Calculated properties

[r²SCAN] V4N3 (100) surface in I4/mmm, 10.1 Å thin film: mean distance to the nearest neighbour = 1.953 Å, distance between the film's outermost nuclei = 8.445 Å, shortest distance between two atoms = 1.880 Å
[r²SCAN] TaWMo (100) surface in Fmm2, 4.8 Å thin film: mean distance to the nearest neighbour = 2.537 Å, distance between the film's outermost nuclei = 3.000 Å, shortest distance between two atoms = 2.481 Å
[r²SCAN] Hf2Cr3Ir in P6_3/mmc: lattice constant a = 4.934 Å, lattice constant c = 8.538 Å
[rVV10] TaGaOCl4 in C2, sheet, 3 layers: computed smallest direct gap = 2.309 eV
[GGA-PBEsol] HfMoO4 (100) surface in Cmmm, 13.4 Å thin film: computed band gap = 0.0 eV
[r²SCAN+rVV10] Co5Ni (10-10) surface in P-62m, 7.4 Å thin film: work function = 4.5 eV
[SevenNet-0 (machine-learned potential)] Sr2MgZnBi4 (100) surface in I-4m2, 9.1 Å thin film: surface energy = 0.3 J/m2
[rVV10] MoCl3Br in Immm: density of states within about 0.4 eV of the Fermi level = 0.602 states/eV per atom, highest zone-centre vibration of the computed cell = 364.6 cm⁻¹